Relaxed structures from a DFT study of CH2C adsorbed on Ir(100)

They can include metastable forms and reference structures, such as a clean host or a free molecule. Learned potentials proposed many of the starting structures, and made any amorphous part.

A slab (C2H2Ir80), relaxed in rev-vdW-DF2 with the first 48 atoms held:
84
Lattice="10.9144 0 0 0 10.9144 0 0 0 22.5" pbc="T T F"
Ir 0 0 6
Ir 2.729 0 6
Ir 5.457 0 6
Ir 8.186 0 6
Ir 0 2.729 6
Ir 2.729 2.729 6
Ir 5.457 2.729 6
Ir 8.186 2.729 6
Ir 0 5.457 6
Ir 2.729 5.457 6
Ir 5.457 5.457 6
Ir 8.186 5.457 6
Ir 0 8.186 6
Ir 2.729 8.186 6
Ir 5.457 8.186 6
Ir 8.186 8.186 6
Ir 1.364 1.364 7.929
Ir 4.093 1.364 7.929
Ir 6.822 1.364 7.929
Ir 9.55 1.364 7.929
Ir 1.364 4.093 7.929
Ir 4.093 4.093 7.929
Ir 6.822 4.093 7.929
Ir 9.55 4.093 7.929
Ir 1.364 6.822 7.929
Ir 4.093 6.822 7.929
Ir 6.822 6.822 7.929
Ir 9.55 6.822 7.929
Ir 1.364 9.55 7.929
Ir 4.093 9.55 7.929
Ir 6.822 9.55 7.929
Ir 9.55 9.55 7.929
Ir 0 0 9.859
Ir 2.729 0 9.859
Ir 5.457 0 9.859
Ir 8.186 0 9.859
Ir 0 2.729 9.859
Ir 2.729 2.729 9.859
Ir 5.457 2.729 9.859
Ir 8.186 2.729 9.859
Ir 0 5.457 9.859
Ir 2.729 5.457 9.859
Ir 5.457 5.457 9.859
Ir 8.186 5.457 9.859
Ir 0 8.186 9.859
Ir 2.729 8.186 9.859
Ir 5.457 8.186 9.859
Ir 8.186 8.186 9.859
Ir 1.375 1.356 11.809
Ir 4.1 1.369 11.823
Ir 6.834 1.377 11.838
Ir 9.557 1.358 11.816
Ir 1.369 4.095 11.814
Ir 4.094 4.094 11.825
Ir 6.815 4.1 11.816
Ir 9.545 4.088 11.771
Ir 1.359 6.816 11.83
Ir 4.086 6.821 11.82
Ir 6.813 6.832 11.809
Ir 9.552 6.826 11.814
Ir 1.364 9.543 11.82
Ir 4.095 9.552 11.814
Ir 6.826 9.558 11.823
Ir 9.551 9.551 11.825
Ir 0.008 0.004 13.636
Ir 2.724 2.725 13.635
Ir 5.454 2.735 13.645
Ir 2.73 5.457 13.643
Ir 5.461 5.465 13.636
Ir 0 8.187 13.643
Ir 2.731 8.188 13.641
Ir 5.455 8.187 13.639
Ir 8.183 8.181 13.635
Ir 2.73 10.913 13.639
Ir 5.455 10.912 13.642
Ir 8.192 10.911 13.645
Ir 0.004 2.747 13.662
Ir 10.895 5.437 13.703
Ir 8.204 5.461 13.662
Ir 8.172 2.714 13.751
C 9.543 4.086 14.699
C 8.854 3.396 15.75
H 9.361 2.595 16.299
H 8.054 3.902 16.3

A slab (C2H2Ir80), relaxed in rev-vdW-DF2 with the first 48 atoms held:
84
Lattice="10.9144 0 0 0 10.9144 0 0 0 22.5" pbc="T T F"
Ir 0 0 6
Ir 2.729 0 6
Ir 5.457 0 6
Ir 8.186 0 6
Ir 0 2.729 6
Ir 2.729 2.729 6
Ir 5.457 2.729 6
Ir 8.186 2.729 6
Ir 0 5.457 6
Ir 2.729 5.457 6
Ir 5.457 5.457 6
Ir 8.186 5.457 6
Ir 0 8.186 6
Ir 2.729 8.186 6
Ir 5.457 8.186 6
Ir 8.186 8.186 6
Ir 1.364 1.364 7.929
Ir 4.093 1.364 7.929
Ir 6.822 1.364 7.929
Ir 9.55 1.364 7.929
Ir 1.364 4.093 7.929
Ir 4.093 4.093 7.929
Ir 6.822 4.093 7.929
Ir 9.55 4.093 7.929
Ir 1.364 6.822 7.929
Ir 4.093 6.822 7.929
Ir 6.822 6.822 7.929
Ir 9.55 6.822 7.929
Ir 1.364 9.55 7.929
Ir 4.093 9.55 7.929
Ir 6.822 9.55 7.929
Ir 9.55 9.55 7.929
Ir 0 0 9.859
Ir 2.729 0 9.859
Ir 5.457 0 9.859
Ir 8.186 0 9.859
Ir 0 2.729 9.859
Ir 2.729 2.729 9.859
Ir 5.457 2.729 9.859
Ir 8.186 2.729 9.859
Ir 0 5.457 9.859
Ir 2.729 5.457 9.859
Ir 5.457 5.457 9.859
Ir 8.186 5.457 9.859
Ir 0 8.186 9.859
Ir 2.729 8.186 9.859
Ir 5.457 8.186 9.859
Ir 8.186 8.186 9.859
Ir 1.365 1.366 11.841
Ir 4.088 1.369 11.819
Ir 6.818 1.366 11.819
Ir 9.556 1.377 11.833
Ir 1.365 4.091 11.841
Ir 4.088 4.089 11.819
Ir 6.818 4.091 11.819
Ir 9.556 4.08 11.833
Ir 1.363 6.819 11.81
Ir 4.094 6.816 11.809
Ir 6.818 6.819 11.813
Ir 9.542 6.818 11.807
Ir 1.363 9.552 11.81
Ir 4.094 9.555 11.809
Ir 6.818 9.552 11.812
Ir 9.542 9.554 11.807
Ir 5.45 2.729 13.638
Ir 8.154 2.729 13.645
Ir 2.735 5.49 13.64
Ir 5.459 5.464 13.639
Ir 8.18 5.464 13.638
Ir 10.903 5.488 13.631
Ir 2.727 8.186 13.631
Ir 5.454 8.186 13.632
Ir 8.184 8.186 13.632
Ir 10.913 8.186 13.631
Ir 2.735 10.882 13.64
Ir 5.459 10.907 13.639
Ir 8.18 10.907 13.638
Ir 10.903 10.883 13.631
Ir 2.809 2.729 13.777
Ir 10.792 2.728 13.797
C 1.503 2.729 15.084
C 0.405 2.729 15.941
H 0.137 1.804 16.462
H 0.135 3.654 16.461

A slab (C2H2Ir80), relaxed in rev-vdW-DF2 with the first 48 atoms held:
84
Lattice="10.9144 0 0 0 10.9144 0 0 0 22.5" pbc="T T F"
Ir 0 0 6
Ir 2.729 0 6
Ir 5.457 0 6
Ir 8.186 0 6
Ir 0 2.729 6
Ir 2.729 2.729 6
Ir 5.457 2.729 6
Ir 8.186 2.729 6
Ir 0 5.457 6
Ir 2.729 5.457 6
Ir 5.457 5.457 6
Ir 8.186 5.457 6
Ir 0 8.186 6
Ir 2.729 8.186 6
Ir 5.457 8.186 6
Ir 8.186 8.186 6
Ir 1.364 1.364 7.929
Ir 4.093 1.364 7.929
Ir 6.822 1.364 7.929
Ir 9.55 1.364 7.929
Ir 1.364 4.093 7.929
Ir 4.093 4.093 7.929
Ir 6.822 4.093 7.929
Ir 9.55 4.093 7.929
Ir 1.364 6.822 7.929
Ir 4.093 6.822 7.929
Ir 6.822 6.822 7.929
Ir 9.55 6.822 7.929
Ir 1.364 9.55 7.929
Ir 4.093 9.55 7.929
Ir 6.822 9.55 7.929
Ir 9.55 9.55 7.929
Ir 0 0 9.859
Ir 2.729 0 9.859
Ir 5.457 0 9.859
Ir 8.186 0 9.859
Ir 0 2.729 9.859
Ir 2.729 2.729 9.859
Ir 5.457 2.729 9.859
Ir 8.186 2.729 9.859
Ir 0 5.457 9.859
Ir 2.729 5.457 9.859
Ir 5.457 5.457 9.859
Ir 8.186 5.457 9.859
Ir 0 8.186 9.859
Ir 2.729 8.186 9.859
Ir 5.457 8.186 9.859
Ir 8.186 8.186 9.859
Ir 1.351 1.377 11.838
Ir 4.085 1.368 11.823
Ir 6.81 1.355 11.809
Ir 9.543 1.358 11.816
Ir 1.371 4.1 11.816
Ir 4.092 4.094 11.825
Ir 6.817 4.094 11.814
Ir 9.555 4.088 11.771
Ir 1.373 6.832 11.809
Ir 4.1 6.821 11.82
Ir 6.827 6.816 11.83
Ir 9.548 6.826 11.814
Ir 6.822 9.543 11.82
Ir 1.36 9.557 11.823
Ir 4.091 9.552 11.814
Ir 9.549 9.551 11.825
Ir 8.178 0.004 13.636
Ir 2.732 2.735 13.644
Ir 5.462 2.725 13.635
Ir 2.725 5.465 13.636
Ir 5.456 5.457 13.642
Ir 0.003 8.18 13.635
Ir 2.73 8.187 13.639
Ir 5.455 8.188 13.641
Ir 8.185 8.187 13.642
Ir 2.731 10.912 13.642
Ir 5.456 10.912 13.639
Ir 10.908 10.91 13.644
Ir 8.182 2.747 13.662
Ir 8.206 5.437 13.703
Ir 10.896 5.46 13.662
Ir 0.014 2.714 13.751
C 9.556 4.087 14.699
C 10.246 3.397 15.75
H 9.74 2.597 16.3
H 0.131 3.904 16.3
